Simulation summary

ordered W₀.₅Mo₀.₅N (P6₃/mmc, no. 194), ε_[0001] = +0.75%, uniaxial / DFT (PBE) / mean density of states in a window of roughly ±0.2 eV centred on EF 0.366 states/eV per atom
Zr₂NiZnGe₂ (Immm, no. 71), (010) biaxial strain, ε∥ = -2.4%, ε⊥ = 0 / DFT (PBE) / mean density of states in a window of roughly ±0.2 eV centred on EF 0.415 states/eV per atom / total energy per atom referenced to zero strain 19.70 meV atom⁻¹ / ⟨σ∥⟩ (tension positive) -8.275 GPa